DFT results

We ran DFT (r2SCAN) on Na₃Y₂InO₆ (C2/m) and found that its number of 2p electrons per oxygen atom in filled states is 5.1 and its centroid of the occupied O 2p PDOS (E_VBM = 0) is -1.13 eV.
When Ni₃InSn₅ (C2/m) is calculated with DFT (r2SCAN), the number of 3d electrons per nickel atom in filled states is 8.9, the mean energy of the filled nickel 3d states measured from the Fermi level is -2.48 eV, the number of 5s electrons per indium atom in filled states is 1.4, the mean energy of the filled indium 5s states measured from the Fermi level is -5.21 eV, the number of 5p electrons per indium atom in filled states is 1.9 and the mean energy of the filled indium 5p states measured from the Fermi level is -3.49 eV.
We ran DFT (r2SCAN) on La5Sc4Ga4 (I4/m) and found that its number of 4s electrons per gallium atom in filled states is 1.2, its mean energy of the filled gallium 4s states measured from the Fermi level is -5.98 eV, its number of 4p electrons per gallium atom in filled states is 2.5 and its mean energy of the filled gallium 4p states measured from the Fermi level is -1.31 eV.
When Pd2P (Fm-3m) is calculated with DFT (r2SCAN), the number of 4d electrons per palladium atom in filled states is 9.1, the mean energy of the filled palladium 4d states measured from the Fermi level is -3.78 eV, the number of 3p electrons per phosphorus atom in filled states is 3.6 and the mean energy of the filled phosphorus 3p states measured from the Fermi level is -5.28 eV.
We ran DFT (r2SCAN) on Rb₃IO₅ (Cmcm) and found that its number of 4p electrons per rubidium atom in filled states is 6.0, its centroid of the occupied Rb 4p PDOS (E_VBM = 0) is -9.27 eV, its number of 5p electrons per iodine atom in filled states is 1.5, its centroid of the occupied I 5p PDOS (E_VBM = 0) is -5.43 eV, its number of 2p electrons per oxygen atom in filled states is 5.1 and its centroid of the occupied O 2p PDOS (E_VBM = 0) is -1.96 eV.
We ran DFT (r2SCAN) on CuAg2Zn (P4mm) and found that its number of 3d electrons per copper atom in filled states is 9.8, its mean energy of the filled copper 3d states measured from the Fermi level is -3.02 eV, its number of 4d electrons per silver atom in filled states is 9.9, its mean energy of the filled silver 4d states measured from the Fermi level is -5.00 eV, its number of 3d electrons per zinc atom in filled states is 10 and its mean energy of the filled zinc 3d states measured from the Fermi level is -7.75 eV.
We ran DFT (r2SCAN) on Zr2PtZn (P4/mmm) and found that its number of 4d electrons per zirconium atom in filled states is 3.2, its mean energy of the filled zirconium 4d states measured from the Fermi level is -2.43 eV, its number of 5d electrons per platinum atom in filled states is 8.9, its mean energy of the filled platinum 5d states measured from the Fermi level is -4.11 eV, its number of 3d electrons per zinc atom in filled states is 9.9 and its mean energy of the filled zinc 3d states measured from the Fermi level is -7.52 eV.
When GdNiCuSi₂ (I-4m2) is calculated with DFT (r2SCAN), the number of 3d electrons per copper atom in filled states is 9.7, the mean energy of the filled copper 3d states measured from the Fermi level is -3.91 eV, the number of 3p electrons per silicon atom in filled states is 3.1 and the mean energy of the filled silicon 3p states measured from the Fermi level is -3.54 eV.